Computed values

At the PBEsol on HSE06 geometries level, the C_O-Li_i complex in alpha-quartz SiO2 (q = 0, S = 1/2, approximately C1 symmetry) shows a net spin on all the C atoms of 0.77 electrons, a net spin on all the Li atoms of 0.00 electrons, a net spin on all the O atoms of 0.17 electrons and a net spin on all the Si atoms of 0.05 electrons.

According to PBEsol on HSE06 geometries, the point defect Cu_Si in 3C-SiC (F-43m) (3C, charge state -2, S = 1/2, approximately C1 symmetry) has a net spin on all the C atoms of 0.65 electrons, a net spin on all the Cu atoms of 0.30 electrons and a net spin on all the Si atoms of 0.04 electrons.